First-principles data

[LAK on r2SCAN geometries] amorphous InZnO_x (In/Zn = 1/1), In atom (bonded to 5 O; 3.62 Å from the defect) at interstitial H (charge -1; as a hydroxyl; nearest metals Zn at 2.3 Å, Zn at 2.5 Å, In at 2.8 Å, Zn at 3.3 Å and In at 3.3 Å) (remark: such values missed their lab check, which had only other elements; a learned potential made the glass; it may ionize in a larger cell; metals trap two of the electrons, and in HSE06 such forms are almost never as stable as charge +1): ¹¹⁵In quadrupolar coupling constant C_Q = -364 MHz
[r2SCAN] cubic scandium(III) oxide, Al hopping between interstitial positions, path: the lowest for long-range travel, charge +3 (remark: a rival form or path lies close; not checked against measurements): lowest eigenvalue of the saddle-point elastic dipole tensor relative to the orientation-averaged ground state (positive for lattice expansion) = -10.8 eV, intermediate principal value of the saddle-point elastic dipole tensor relative to the orientation-averaged ground state (positive = expansive) = 0.1 eV, max. principal value of the migration dipole tensor, transition state minus orientational average of the ground state (> 0 for expansion) = 3.1 eV
[r2SCAN-D4//ωB97X-D3(BJ)] the product complex of the gas-phase ligand exchange Al(C2H5)2(CH3) + Zn(C2H5)2 → Al(C2H5)3 + Zn(C2H5)(CH3), singlet (remark: not checked against measurements): H_rel (298 K, separated reactants as zero) = -57.7 kJ mol⁻¹
[RPBE] diffusion of the pair of substitutional B and a vacancy on Si sites along the (211) twin boundary in C11b MoSi2 (remark: not checked against measurements; may depend on the cell's width): migration activation energy Ea,m parallel to [1-20] = 1.51 eV, migration activation energy Ea,m parallel to [21-5] = 1.51 eV, excess migration barrier over bulk for the easiest direction = 0.95 eV
[r2SCAN on HSE06 geometries] zinc-blende GaAs (space group F-43m), Ga on As's site next to Si on As's site, charge +1, spin 1, about Cs symmetry, nucleus: Ga with 3 As at 2.43 to 2.46 Å and 1 Ga at 2.58 Å, 2.58 Å from the atom with the most spin (remark: the ground state is unsure): atomic spin population (Voronoi partitioning) = 0.132 electrons
[r2SCAN] hexagonal aluminium nitride (space group P63mc), C interstitial at the c-screw threading dislocation, Burgers vector [0001], line along [0001], lowest core structure found, one defect per 10.0 Å of line (remark: this method missed its lab check in Si; the core shifts or is rebuilt, so it depends on the defects' spacing): defect–dislocation binding energy at EF = EV + 1.18 eV, positive for attraction = 6.04 eV, defect–dislocation binding energy at EF = EV + 3.33 eV, positive for attraction = 6.36 eV
[r2SCAN+rVV10] fluorinated rutile GeO2(110), with 5.6 terminal F and 5.6 bridging F per nm², after adsorbing 1.9 HF per nm², 1.07 nm² cell (remark: sensitive to the slab's thickness): mean Bader charge of added H bonded to 1 F = 0.75 e, mean bonded H-F interatomic distance, added H attached to 1 F = 0.936 Å
[HSE06] Ga_As substitutional defect near the Al2O3/In0.5Ga0.5As(110) interface, 3.1 Å into the In0.5Ga0.5As from interface 1, the upper (110) face of In0.5Ga0.5As against Al2O3, at a site bonded to 2 Ga + 2 In (remark: one site in one model; one charge is only metastable; this method missed its lab check; includes rebonding): configuration coordinate displacement ΔQ for the 0/-1 transition = 17.7 amu^½ Å
[r2SCAN+rVV10] GaSb (110) surface, otherwise clean, reaction SiH3* → SiH2* + H* (decomposition of an adsorbed fragment; the group's H moves to a surface Ga atom that is two bonds from its site, and its Si atom bonds to a surface Sb atom that is bonded to its site) at two bonded surface atoms (Ga-SiH3 and Sb-H), 1.58 nm² cell (remark: this method missed its lab check on barriers): Ea = 1.33 eV, backward reaction barrier = 0.63 eV
[r2SCAN] hexagonal vanadium aluminium carbide (space group P63/mmc), MAX-phase structure, in tension along [2-1-10], other stresses relaxed (remark: run without spin, though a magnetic state lies lower at the highest stress): dilatation at 15% applied strain in tension = 7.8 %, dilatation at 17.5% applied strain in tension = 9.2 %
[r2SCAN] cubic beryllium telluride (space group F-43m), cleavage along the (111) plane, cut between atomic planes 2.45 Å apart, with Be outermost on one side and Te on the other (remark: may depend on the slab's thickness): ideal work of separation (rigid, fully separated) = 2.580 J m⁻²
[B2GP-PLYP-D3(BJ)//ωB97X-D3(BJ)] gas-phase dissociative ionization e⁻ + Sn(OH)(iPr-amd) → Sn(iPr-amd)⁺ + OH + 2 e⁻, iPr-amd: N,N'-diisopropylacetamidinato (remark: not checked against measurements): reaction threshold energy from thermochemistry at 0 K = 9.36 eV